Computed values

Task: estimate the r2SCAN+rVV10 result for K3Pm3ThSe8 (space group R-3m).
Answer: minimum thorium–selenium bond distance d_min 2.92 Å, minimum promethium–selenium bond distance d_min 2.95 Å and minimum potassium–selenium bond distance d_min 3.30 Å

Task: estimate the r2SCAN result for MnCu2Zn (space group Pmn21).
Answer: minimum copper–zinc bond distance d_min 2.58 Å, first-neighbor distance r(Cu–Cu) 2.59 Å and minimum manganese–copper bond distance d_min 2.59 Å